Calculated properties

Q: What does CCSD(T)//ωB97X-D3(BJ) give for the dipolar dissociation (DD) channel e⁻ + AsO2I → [AsO2]⁻ + I⁺ + e⁻ (gas phase) (remark: not checked against measurements)?
A: The thermochemical threshold energy at 0 K is 8.26 eV.